Crystal, Space group, Method, Remark, Formation energy [eV/atom]
Ag2AsS3, "Imm2, orthorhombic", DFT-r2SCAN, -, -0.1
MgLaCuAu, R3m, DFT-HSE06, doubtful: it includes the strain energy of another functional's geometry, -0.5
LaPd4Zn, "Cmmm, orthorhombic", TM, -, -0.7
In2S2Se, "I41md, tetragonal", PET-MAD-S 1.6 (machine-learned potential), -, -0.7
IrO3, R-3c, vdW-DF, doubtful: it includes the strain energy of another functional's geometry, -0.8
ordered Cs0.5Rb0.5Br0.75I0.25, "Cmmm, orthorhombic", AM05, -, -1.9
BeTlAlSe4, I-4, PET-OMAD-S (machine-learned potential), -, -0.6
CuHfTa, "P4/mmm, tetragonal", DFT-r2SCAN, -, 0.0